First-principles data

crystal, case, method, remark, reaction energy (from the separated reactants to the adsorbed products) [eV]
a-HfO2 slab with 6.7 surface OH per nm², "reaction Hf(NO3)4 → Hf(NO3)3* + NO3* at a full inhibitor layer of acetic acid (bound by AcOH + OH* → C2H3O2* + H2O; 6.7 per nm²), 1.19 nm² supercell", ωB97M-V//r²SCAN+rVV10, "not checked against measurements; a surface atom is drawn up, over an unknown barrier; one patch of a glass that a learned potential made", 0.41